Calculated properties

When AlHF(ads) → AlF(ads) + H(ads) on CoAl(110) with mixed Al/Co termination is calculated with rev-vdW-DF2 (remark: this method puts whole depositions too far uphill), the reaction energy with each species adsorbed separately is -0.17 eV.

We ran LAK + Landauer transport on the CsCl-type RuAl Σ3 (112)[1-10] symmetric tilt boundary with Ta replacing Ru (number of solute atoms per unit GB area = 2.29 nm⁻²) (remark: the same calculation in r2SCAN missed its lab check on pure metals' clean boundaries; the solute changed the boundary's structure; may not be converged) and found that its ΔRA relative to the clean boundary is 0.414 fΩ m², its specific resistance is 1.11 fΩ m², its electron reflection coefficient R (mean) is 60.3 % and its Landauer conductance per unit area is 0.5427 ×10¹⁵ S/m².

When the reaction In* + F* + CH4(g) → In(CH3)* + HF(g) at a top In atom (originally bonded to 6 F) on InF3(01-12) (1.17 nm² cell) is calculated with HSE06-D3(BJ)//r²SCAN+rVV10 (remark: not checked against measurements), the ΔE_rxn for the ligand-uptake step is 1.46 eV.

We ran r²SCAN-D4//PBE0-D3(BJ) on the gas-phase reaction Te(tBu)2 + H2O → Te(tBu)(OH) + isobutane (remark: not checked against measurements; the barrier from the reactants' complex may be much higher) and found that its single-step enthalpy barrier at 298 K from separated reactants is 205.0 kJ/mol.

We ran hybrid DFT (HSE06) on zinc- and zirconium-codoped wurtzite GaN, with 16.7% and 16.7% of cation sites occupied, respectively (fully relaxed, single Ga32Zn8Zr8N48 SQS) (remark: not checked against measurements) and found that its static relative permittivity ε_r normal to c at constant strain is 10.90 and its ε_∥(0) for E ∥ c at fixed strain is 14.62.

When 4H-SiC (space group P6₃mc) with 1.56% of the C atoms replaced by Sn (7.6×10²⁰ cm⁻³) (periodic neutral impurity centers of 3m symmetry, hexagonal site with a first shell of 4 Si, pristine r2SCAN lattice vectors, non-SOC calculation) is calculated with TASK on r²SCAN geometries (remark: not checked against measurements; another form is close in energy, and other methods may prefer it), the computed mean in-gap impurity-band position ⟨E_IB⟩ − E_VBM is 0.87 eV, the computed lower edge of the in-gap impurity band relative to the VBM is 0.64 eV, the computed maximum energy of the in-gap impurity band (IB), referenced to E_v is 1.19 eV, the filling fraction of the dopant-induced band in the gap is 100 %, the Sn character of the in-gap impurity band is 33 % and the fraction of the in-gap impurity band localized on the nearest neighbors of Sn is 20 %.

When the gas-phase reaction SeH(NHMe) → Se + MeNH2 is calculated with transition-state theory on PBE0-D3(BJ) (remark: not checked against measurements; the products need a change of spin), the lg(k∞/s⁻¹) at T = 200 °C is -2.8, the lg(k∞/s⁻¹) at T = 300 °C is 0.0 and the lg(k∞/s⁻¹) at T = 400 °C is 2.0.

We ran harmonic transition-state theory on r²SCAN+rVV10//rev-vdW-DF2 on the reaction CHNH* → CNH* + H* on Mo(321) (remark: the same calculation in rev-vdW-DF2 missed its lab check on barriers) and found that its log10(k_f/s⁻¹) at 200 °C is 8.4, its log10(k_f/s⁻¹) at 300 °C is 9.3, its log10(k_f/s⁻¹) at 400 °C is 9.9 and its log₁₀(k_−1/s⁻¹), reverse step, per site with θ = 1 for each reacting adsorbate, T = 300 °C is 4.1.

We ran DFT (r2SCAN) on an O atom (bonded to 1 In and 2 Ga at 1.81 to 2.15 Å) in amorphous InGaZnO_x (In/Ga/Zn molar ratio 1/4/1) (pristine structure from quench run 1) (remark: such values missed their lab check; a learned potential made the glass) and found that its ¹⁷O quadrupole coupling C_Q (eQV_zz/h) is 5.10 MHz and its asymmetry parameter of the nuclear quadrupole interaction is 0.42.

When gaseous IrOI (name: iodooxoiridium) is calculated with CCSD(T)//ωB97X-D3(BJ) (remark: not checked against measurements; a ground state's spin is unsure; spin-contaminated), the adiabatic EA is 2.70 eV.

When gaseous Ge(vinyl)3 (name: trivinylgermanium) is calculated with ωB97X-D3(BJ), the charge on the Ge atom from Hirshfeld population analysis (HPA) is 0.29 e, the Hirshfeld charge on each vinyl ligand is -0.10 e, the Hirshfeld spin on Ge is 0.65 and the Hirshfeld spin population on each vinyl ligand is 0.12.

When the reaction Ru(C6H6)(chd)* → Ru(cyclo[CCHCHCHCHCH])(chd)* + H* on Ru(0001) precovered with 1.3 C6H6 per nm² (1.59 nm² cell, chd: 1,3-cyclohexadiene) is calculated with r²SCAN+rVV10//rev-vdW-DF2 (remark: the same calculation in rev-vdW-DF2 missed its lab check on clean surfaces' barriers; the barrier may be too high, as the path starts above the reactants' lowest state; the clean surface's cell may differ in width), the TS energy shift, covered minus clean surface, gas-referenced is 0.53 eV.

When the aqueous reaction Si(OH)(NH2)2(N(SiH3)2) + H2O → Si(OH)2(NH2)2 + SiH3(NHSiH3) (undissociated molecules at 1 mol/L in pure water, no explicit solvent) is calculated with PBE0-D3(BJ)/SMD//B3LYP-D4 (remark: checked against only a few measurements), the reaction free energy at 25 °C is -36.3 kJ/mol.

We ran transition-state theory on ωB97M-V//r²SCAN+rVV10 on (dimethylamino)trimethylsilane adsorbed on Cl-covered α-cristobalite SiO2(101) (Cl coverage 4.9 nm⁻²) (1.63 nm² periodic slab model) (remark: not checked against measurements) and found that its log10 of the molecular desorption rate constant in s⁻¹ at 150 °C is 12.3.

When Sr-site-substituted SrTiO3 in the perovskite structure (4 Ba per 8 f.u.) (one quasi-random cell, (001) film at +2% biaxial strain, space group Ama2, pseudocubic axes a ≤ b) is calculated with r²SCAN+rVV10 (remark: not checked against measurements; for one orientation of the dopants; omits the quantum motion that keeps real SrTiO3 non-polar; includes local shifts around the defects), the average polar displacement of Ti along a is 0.139 angstrom, the site-averaged Ti polar displacement δ_b is 0.139 angstrom and the c component of the average Ti polar displacement is 0.000 angstrom.

When interstitial H in HfZrO4 (Pc) (an ordered alloy, in the lowest form on its migration path) is calculated with hybrid DFT (HSE06) (remark: a rival form or path lies close; not checked against measurements), the ΔV_rel (q = +1, E_F = E_V) is 1.9 Å^3 and the relaxation volume for q = +1, E_F at the CBM is 3.6 Å^3.

We ran HSE06 on r²SCAN geometries on an O atom (bonded to 1 In, 1 Ga and 1 Zn; 3.08 Å from the defect) at an O vacancy (charge 0; the missing O was bonded to 2 In, 1 Ga and 1 Zn; nearest metals In at 1.4 Å, Ga at 1.6 Å, In at 2.5 Å, Zn at 2.6 Å and Ga at 3.7 Å) in amorphous InGaZnO_x (In/Ga/Zn molar ratio 1/3/2) (remark: such values missed their lab check; a learned potential made the glass) and found that its ¹⁷O quadrupole coupling C_Q (eQV_zz/h) is 4.63 MHz.

When Ti5Si3 (No. 193) (Ti-rich by 0.2 at.%) is calculated with RPBE + transition-state theory with r²SCAN vibrations (remark: the same calculation in r2SCAN missed its lab check on diffusion in compounds; a lower path may exist), the Arrhenius activation energy of the basal-plane mass-transport diffusion coefficient of complete formula units (not a tracer coefficient) at 300 °C is 4.59 eV, the lg(D_⊥c/(cm²/s)) for net, non-tracer transport of complete formula units, T = 100 °C is -61.6, the lg(D_⊥c/(cm²/s)) for net, non-tracer transport of complete formula units, T = 300 °C is -39.9 and the lg(D_⊥c/(cm²/s)) for net, non-tracer transport of complete formula units, T = 400 °C is -33.9.

We ran r²SCAN+rVV10 on SO2Cl2/Cu(111), clean surface (coverage 1.14 per nm², reacted: split into SO2 (on Cu) and 2 × Cl (on Cu), 2 S-Cl bonds opened) and found that its total Bader charge of the atoms originally in the adsorbate is -1.57 e and its work function shift upon adsorption is -0.12 eV.

We ran PBE0-D3(BJ)/SMD//B3LYP-D4 with no outer waters and a literature proton hydration energy on the acid-base equilibrium VOF(OH)(H2O)3⁺ = VOF(OH)2⁰ + 2 H2O + H⁺ in aqueous medium (remark: the same calculation in ωB97M-V/SMD missed its lab check; the method's mean absolute error on like measurements is 4.1 log units) and found that its dissociation constant (pKa, 25 °C) is -9.8.

When oxygen vacancy (V_O) close to the interface between amorphous Al2O3 and amorphous In3GaZn2O8 (6.7 Å into the amorphous In3GaZn2O8 from interface 2, total charge +1, reaction: H in the O vacancy → the vacancy + H on a nearby anion) is calculated with hybrid DFT (HSE06) (remark: one path at one site in one model; the products have a lower arrangement; not checked against measurements), the reverse barrier is 0.40 eV and the energy of reaction (final minus initial state) is 0.09 eV.

We ran RPBE//r²SCAN+rVV10 on the reaction OH(surface) + 1/2 F2(g) → F(surface) + 1/2 O2(g) + 1/2 H2(g) on F-substituted, OH-terminated amorphous InGaZnO4 (rearranged, 3.4 OH nm⁻² replaced) (in-plane supercell area: 1.16 nm2) (remark: not checked against measurements; one patch of a glass that a learned potential made) and found that its average reaction energy from zero to this coverage is -0.68 eV.

When RuCp2 adsorbed on aminated monoclinic HfO2(001), with 3.8 bridging NH2 and 3.8 bridging OH per nm² (intact molecule, surface coverage 0.95 nm^-2) is calculated with r²SCAN+rVV10 (remark: the surface is metastable, as it has a lower form), the distortion energy of the surface on adsorption is 0.02 eV, the ΔE_def of the adsorbate is 0.01 eV, the E_int between the deformed adsorbate and surface is -0.72 eV and the nonlocal dispersion contribution to the adsorption energy is -0.51 eV.

We ran r²SCAN+rVV10 on Ru_6 on TiN(111):NH, with NH in all sites of the next N layer (lowest-lying isomer found, unreacted with the support) (remark: this method missed its lab check; rests on an intact structure that is metastable against reacting with the surface; an idealized termination) and found that its E_b/n relative to isolated adatoms (positive = attractive) is 0.95 eV, its energy to remove one atom from the cluster as an isolated adatom is 1.77 eV, its energy per atom relative to the bulk metal is 2.80 eV, its E_bind per atom, free-atom reference (positive = stable) is 3.87 eV, its fragmentation energy into adsorbed clusters of 4 and 2 atoms is 3.45 eV and its fragmentation energy into adsorbed clusters of 3 and 3 atoms is 4.17 eV.

When the product-side complex in the gas-phase protolytic ligand exchange InF3 + HI → InF2I + HF (spin multiplicity 1) is calculated with ωB97X-D3(BJ), the distance between the H and F atoms that become bonded in the reaction is 0.99 angstrom and the H-F Mayer bond order (bond formed by the reaction) is 0.79.

We ran r²SCAN-D4/SMD//B3LYP-D4 with 12 explicit outer waters on [Cu(H2O)6]²⁺ + C2H3O2⁻ = [Cu(C2H3O2)(H2O)5]⁺ + H2O (aqueous) (ligand, in any protonation state: acetate) (remark: the same calculation in ωB97M-V/SMD missed its lab check; the method's mean absolute error on like measurements is 1.9 log units) and found that its base-10 logarithm of the binding constant K at 25 °C is 3.4.

We ran hybrid DFT (HSE06) on Pd substitutional at the S site of freestanding single-layer 1T-SnS2 (remark: a hybrid suits the metal reservoir poorly; a lower bound, as the guest's own compounds aren't counted; not checked against measurements) and found that its E_form of the neutral defect, Sn-rich, Pd reference: fcc bulk is 0.76 eV and its E_form of the neutral defect, S-rich, Pd reference: fcc bulk is 1.44 eV.

We ran r²SCAN+rVV10 on MoCl5 adsorbed on a full inhibitor layer of bis(dimethylamino)dimethylsilane (bound by SiMe2(NMe2)2 + H* → SiC4H12N* + C2H7N; 1.8 per nm²) on amorphous Al2O3 with 7.2 OH per nm² (1.11 nm² cell) (remark: it binds more strongly between the inhibitors; one patch of a glass that a learned potential made; the slab has a lower form) and found that its minimum interatomic distance between Cl of the adsorbed molecule and H of the inhibitor layer is 2.53 angstrom, its height of the precursor Mo atom above the topmost heavy atom of the undisturbed layer is 1.8 angstrom and its Bader charge of the adsorbate is -0.29 e.

When the gas-phase reaction GaH2(iPr) → GaH2 + iPr is calculated with a collision-limit estimate on ωB97M-V//PBE0-D3(BJ) (remark: not checked against measurements), the upper bound on log10(k∞/s⁻¹) at 200 °C is -11.7, the upper bound on log10(k∞/s⁻¹) at 300 °C is -6.4 and the upper bound on log10(k∞/s⁻¹) at 400 °C is -2.7.

We ran r²SCAN+rVV10 on polar orthorhombic (Pca21) Hf0.5Zr0.5O2 with Ca on 3.12% of the cation sites and compensating vacancies on 1.56% of the O sites ((111) film at -2% biaxial strain, one quasi-random Zr16Hf15CaO63 cell) (remark: not checked against measurements) and found that its computed band gap (counting any defect levels) is 4.02 eV.

When BaPtP (No. 198) (r2SCAN lattice parameters and atomic positions) is calculated with PBEsol + Boltzmann transport with a constant relaxation time (remark: the same calculation in r2SCAN missed its lab check on Hall coefficients for a constant mean free path; the mean Hall coefficient's sign depends on the scattering that is assumed), the ordinary Hall effect (OHE) coefficient at 295 K (weak field, negative for electrons) is -2.38 ×10⁻¹⁰ m³/C.

When the gas-phase reaction NbCl4(OtBu) → NbCl4 + OtBu is calculated with ωB97M(2)//PBE0-D3(BJ) (remark: not checked against measurements), the bond strength as the dissociation enthalpy at T = 298 K is 346.8 kJ/mol.